Calculated properties

InGaAlSb3 (P1), Cm order / SevenNet-0 (machine-learned potential) / total energy with respect to the I4mm-ordered phase -5.697 meV atom⁻¹
Zr4Si4Te2SeS (Ama2) / DFT (r2SCAN) (remark: doubtful: it includes the strain energy of another functional's geometry) / total energy with respect to the I4mm-ordered phase 4.976 meV atom⁻¹
K4Ca4AsP3 (P-1) / PBEsol+D3 (remark: doubtful: it includes the strain energy of another functional's geometry) / total energy with respect to the I4mm-ordered phase -0.094 meV atom⁻¹
CsRbMgI4 (Cmcm) / WC (remark: doubtful: it includes the strain energy of another functional's geometry) / total energy with respect to the I4mm-ordered phase 0.350 meV atom⁻¹
VWMoPd (P4/nmm) / HISS (remark: doubtful: it includes the strain energy of another functional's geometry) / total energy with respect to the I4mm-ordered phase 55.53 meV atom⁻¹
LaSnO2Br (Fmm2) / DFT (r2SCAN) / total energy with respect to the I4mm-ordered phase -1.819 meV atom⁻¹
SrLaVO4 (Cmmm) / BLYP (remark: doubtful: it includes the strain energy of another functional's geometry) / total energy with respect to the I4mm-ordered phase 4.616 meV atom⁻¹
W2IrRh3Al2 (Amm2) / PET-OMAD-S (machine-learned potential) / total energy with respect to the I4mm-ordered phase 1.011 meV atom⁻¹
La2Lu2SiGeO (Cmcm) / BEEF-vdW (remark: doubtful: it includes the strain energy of another functional's geometry) / total energy with respect to the I4mm-ordered phase 0.896 meV atom⁻¹
PdRh3Ni4As2P2 (Pmm2) / hybrid DFT (HSE06) (remark: doubtful: it includes the strain energy of another functional's geometry) / total energy with respect to the I4mm-ordered phase 3.491 meV atom⁻¹
Hf4Ag3PdCu4 (Pmm2) / PET-MAD-S 1.6 (machine-learned potential) / total energy with respect to the I4mm-ordered phase -1.670 meV atom⁻¹
Au2Cu2SnBi (Cmmm) / DFT (PBEsol) (remark: doubtful) / total energy with respect to the I4mm-ordered phase -7.648 meV atom⁻¹
Ta3AgAu (Cm) / TM (remark: doubtful: it includes the strain energy of another functional's geometry) / total energy with respect to the I4mm-ordered phase -0.890 meV atom⁻¹
Rb2I3BrF2 (Amm2), Amm2 order with 0% unlike pairs / optB88-vdW (remark: doubtful: it includes the strain energy of another functional's geometry) / total energy with respect to the I4mm-ordered phase 17.68 meV atom⁻¹
Sr3MnFeO7 (Cmmm) / r²SCAN+rVV10 (remark: doubtful: it includes the strain energy of another functional's geometry) / total energy with respect to the I4mm-ordered phase 1.150 meV atom⁻¹
BaSrCa4P2Bi2 (P4mm), P4mm order with 0% unlike pairs / SevenNet-0 (machine-learned potential) / total energy with respect to the I4mm-ordered phase -19.09 meV atom⁻¹
Sc4In3N7 (I4/mmm), I4/mmm order with 57% unlike pairs / vdW-DF-C09 (remark: doubtful: it includes the strain energy of another functional's geometry) / total energy with respect to the I4mm-ordered phase 19.80 meV atom⁻¹
Nb3MoAl4 (Amm2) / DFT (r2SCAN) (remark: doubtful: it includes the strain energy of another functional's geometry) / total energy with respect to the I4mm-ordered phase -1.954 meV atom⁻¹
Pt2CoPdNi4Si4 (Amm2) / r²SCAN+SOC (remark: doubtful: it includes the strain energy of another functional's geometry) / total energy with respect to the I4mm-ordered phase -6.178 meV atom⁻¹
Cs4Ca4AsPSb2 (C2) / DFT (r2SCAN) / total energy with respect to the I4mm-ordered phase -5.447 meV atom⁻¹
Ti4NbW3Cu4 (Pmm2) / HSE12s (remark: doubtful: it includes the strain energy of another functional's geometry) / total energy with respect to the I4mm-ordered phase 1.862 meV atom⁻¹
NbMoCo (P2/m) / vdW-DF3-opt1 (remark: doubtful: it includes the strain energy of another functional's geometry) / total energy with respect to the I4mm-ordered phase 65.94 meV atom⁻¹
Li2CaAsP (Cm) / rev-vdW-DF2 (remark: doubtful: it includes the strain energy of another functional's geometry) / total energy with respect to the I4mm-ordered phase -3.399 meV atom⁻¹
SrRh2SiGe (Cm) / SG4 (remark: doubtful: it includes the strain energy of another functional's geometry) / total energy with respect to the I4mm-ordered phase 3.935 meV atom⁻¹